First-principles data

crystal; symmetry; case; method; bulk modulus B0 [GPa]
CaHoV2O6; Pc; -; r²SCAN+U; 195
Mg4Hg3Ga; P4/mmm; -; r²SCAN; 55
ScTiN2; I4_1/amd; -; r²SCAN; 252
Sr3MgSi2O8; C2/c; -; r²SCAN+rVV10; 114
half-Heusler NbCoSn; -; -; r²SCAN; 169
BaTeS3; Pnma; -; r²SCAN; 28
CsSnS3; P-1; -; r²SCAN+rVV10; 19
Hf5Se4; I4/m; -; r²SCAN; 95
AgHg2GaS4; I-42m; -; r²SCAN; 63
Hg2ZnS3; Cc; -; r²SCAN+rVV10; 68
Hf4Ru5In; R-3m; -; r²SCAN; 207
RhCu4; I4/m; -; r²SCAN; 182
Ca2CdN2; I4/mmm; -; r²SCAN; 83
La6Ir2Cu; P-31m; -; PBEsol; 39
YTi4Co5; P4/mmm; -; r²SCAN; 138
Ir2Si; Pnma; -; LDA; 321
chalcopyrite CuBSe2; I-42d; -; r²SCAN+rVV10; 101
Pr2ZnAl; P4/mmm; -; r²SCAN; 53
GaOsO4; I4_1md; -; r²SCAN; 242
Ta5VC6; C2/m; -; PBEsol; 336
Pd2ZrIn; Fm-3m; spin-restricted; r²SCAN; 152
Ca3AlAs3; Pnma; -; r²SCAN+rVV10; 52
La3N2; C2/m; -; r²SCAN+rVV10; 69
Nd3Ni6Ga2; Im-3m; -; r²SCAN; 98
Ba3ScSb3; R3c; -; r²SCAN+rVV10; 32
Co3Pt; Pm-3m; -; r²SCAN; 208
W3MnB4; Pmm2; -; r²SCAN; 318
Ti6ZnGa; Pmm2; -; r²SCAN; 111
Ta7NbW4; Immm; -; r²SCAN+rVV10; 239
Y3N2; Fddd; -; r²SCAN+D4; 113
Ba3FeSbO7; Cmcm; -; r²SCAN+U; 119
YMn7O12; Im-3; -; r²SCAN; 213